DFT results

formula	space group	case	theory	remark	energy of substitution [eV]
TiCu2Al	Fm-3m	Au substituting for Al, 1 in 8	r2SCAN-L	doubtful: it includes the strain energy of another functional's geometry	0.42